First-principles data

trigonal Ga₆In₂N₇As (space group P3m1); WC; calculated gap between the highest occupied and lowest unoccupied levels: 0.000 eV
trigonal Mo₂TiSiC₄ (space group P3m1), neutral Ti monovacancy, 32-atom supercell, elemental reference states; r²SCAN+D3(BJ)-ATM; E_f: 5.7 eV
tetragonal Ni₂GdO₄ (space group I4₁/a), substitutional Co impurity at the Ni site, 1 in every 8 substituted; PBEsol; density of states N(E) averaged over approximately EF ± 0.4 eV: 0.617 states/eV per atom; spin polarisation near the Fermi level: -45.91 %; total spin moment ms of the cell: 33 μ_B; highest spin moment of any atom: 6.871 μ_B
triclinic SnHfSe₄ (space group P1̄); r²SCAN+D3(BJ); volume: 26 Å3/atom
tetragonal WFr₂OCl₅ (space group I4mm), (100) surface, 3.6 Å thick film; r²SCAN+rVV10; surface energy: 0.2 J/m²
orthorhombic Mg₅SSe₄ (space group Immm); HSE06; calculated smallest valence-to-conduction band gap at the same k-point: 2.697 eV
monoclinic MgCa₅S₆ (space group C2/m); PBEsol; calculated largest energy gap near the Fermi level: 2.288 eV; calculated gap between the highest occupied and lowest unoccupied levels: 2.288 eV
tetragonal TiTe (space group P4/nmm), neutral Ti monovacancy, 32-site supercell; r²SCAN+D3(BJ)-ATM; density of states N(E) averaged over approximately EF ± 0.4 eV: 0.542 states/eV per atom
monoclinic AuSc₄Se₃ (space group P2/c); PET-MAD-S 1.6 (machine-learned potential) (remark: without LO-TO splitting); highest Γ-point phonon frequency: 230 cm-1
Ga₂Sc₄O, (100)-oriented film, thickness ≈ 8 Å, indices referred to the ordered cell, Y substituted for the outermost Sc; HSE06; work function φ: 3.1 eV
MoSi2-type AlAu₂; AM05; density of states N(E) averaged over approximately EF ± 0.4 eV: 0.235 states/eV per atom
hexagonal AlFe₃Y₂ (space group P6₃/mmc), (101̄0) surface, 13.4 Å thick film; PBEsol; work function φ: 3.0 eV
fluorite-type CoSi2 (space group Fm-3m), Cr substituting for Si, 1 in 16; LDA; density of states N(E) averaged over approximately EF ± 0.4 eV: 0.382 states/eV per atom
tetragonal Ga₂CoIr (space group P4/mmm), (110) surface, 8.3 Å thick film; LDA; work function φ: 5.1 eV
monoclinic PbSnSr₄S₆ (space group C2); r²SCAN; directionally averaged hole effective mass (harmonic mean): 1.201 m0; median photon energy hν for optical transitions: 4.896 eV; mixing enthalpy with respect to C2/c Sr₂SnS₃ and C2/c Sr₂PbS₃: 0.193 meV atom⁻¹
orthorhombic CuV₃ (space group Cmmm), (010) surface, 5.8 Å thick film; HISS (remark: doubtful: it includes the strain energy of another functional's geometry); surface energy: 2.5 J/m²
trigonal Nb₃TiZr₂N₆ (space group P3m1), neutral Zr monovacancy (site 2 of 2), 48-atom supercell, elemental reference states; MS1 (remark: doubtful: it includes the strain energy of another functional's geometry); E_f: 2.7 eV
monoclinic BaAs₂ (space group Pc), substitutional P impurity at the As site (site 4 of 6), 1 in every 24 substituted; r²SCAN; substitution energy E_sub: 0.1 eV
Ba2MnPt3Sn4 (space group P-4m2), neutral Mn-on-Pt antisite (5-fold site), 30-atom cell, from the pure elements; LDA (remark: doubtful: it includes the strain energy of another functional's geometry); E_f: 2.4 eV
rhombohedral GaCr₃Mn₂S₈ (space group R3̄m), neutral Cr-on-S antisite (next to 2 Cr, 1 Ga and 1 Mn), 28-atom supercell, elemental reference states; r²SCAN (remark: doubtful: it includes the strain energy of another functional's geometry); E_f: 5.3 eV
tetragonal ZnTi (space group P4/mmm), substitutional Hf impurity at the Ti site, 1 in every 16 substituted; PBEsol; density of states N(E) averaged over approximately EF ± 0.4 eV: 0.991 states/eV per atom
rhombohedral Bi₈Pd₃Pt (space group R3̄), substitutional Ge impurity at the Bi site (next to 1 Bi and 3 Pd), 1 in every 16 substituted; HSE06; density of states N(E) averaged over approximately EF ± 0.4 eV: 0.369 states/eV per atom
Ba2Ca2Cd2AsPBi2 (space group Cm); SevenNet-0 (machine-learned potential); modulus of rigidity (Hill average): 7.17 GPa; Young's modulus (Voigt–Reuss–Hill average): 19.76 GPa; highest zone-center phonon frequency of the computed cell: 189.4 cm-1; mixing enthalpy with respect to Cmc21 BaCaCdAsBi and Cmc21 BaCaCdPBi: 1.455 meV atom⁻¹; ν (Hill average): 0.378; aggregate compressional wave velocity VP: 2.524 km s⁻¹
orthorhombic Ni₁₂Pd₂PtFe (space group Pmm2), neutral Pt-on-Ni antisite (site 4 of 8), 32-site supercell; r²SCAN+rVV10 (remark: doubtful); total spin moment ms of the cell: 26 μ_B